Computed values

[r2SCAN] La2OsRhSi4 [Amm2, orthorhombic], uniaxial strain ε = -1% along [100]: longest center-to-vertex distance in the Os coordination polyhedron = 2.427 Å, average transverse strain = 0.289 %
[r2SCAN] OsRuRh8 [P2/m, monoclinic], (100) biaxial strain, ε = -2%: longest center-to-vertex distance in the Os coordination polyhedron = 2.696 Å, relative change in the (100) interplanar spacing = 1.166 %
[PBEsol] Os2Fe4GaSn [Amm2, orthorhombic], (010) biaxial strain, ε = +2.4%: longest center-to-vertex distance in the Os coordination polyhedron = 2.862 Å, relative change in the (010) interplanar spacing = -1.792 %
[r2SCAN] OsGaO4 [P21/c, monoclinic], (100) biaxial strain, ε = -1%: longest center-to-vertex distance in the Os coordination polyhedron = 1.975 Å, relative change in the (100) interplanar spacing = 0.787 %